Computed values

| Crystal | Space group | Theory | Remark | E$_{form}$ [eV atom⁻¹] |
|---|---|---|---|---|
| HfNbPd | P4/nmm, #129 | DFT (PBEsol) | - | -0.44 |
| ordered TiSe$_{1.75}$S$_{0.25}$ | Cm, #8 | r2SCAN+rVV10 | - | -1.34 |
| Nb$_{5}$Ru | P4/mmm, #123 | OFR2 | - | -0.14 |
| scheelite-type sodium bismuth tungstate | I$\bar{4}$, #82 | hybrid DFT (HSE06) | - | -1.97 |
| LiSnGaF6 | P312 | RPA@r2SCAN | - | -2.71 |
| Y$_{5}$N$_{4}$ | R$\bar{3}$m, #166 | rVV10 | - | -1.63 |
| YNb$_{2}$Ge$_{2}$ | I4/mmm, #139 | DFT (LDA) | - | -0.66 |
| ScAuSn | P63mc | DFT (PBEsol) | - | -0.76 |
| SrTaNO$_{2}$ | P4mm, #99 | SCAN | - | -2.66 |
| LaPdIn$_{2}$Si | Imm2, #44 | WC | doubtful: it includes the strain energy of another functional's geometry | -0.56 |
| ordered W$_{0.25}$Mo$_{0.75}$Se$_{2}$ | P$\bar{6}$m2, #187 | r2SCAN+D3(BJ) | - | -0.72 |
| K2CuIrH6 | P-3m1 | r2SCAN-L | - | -0.34 |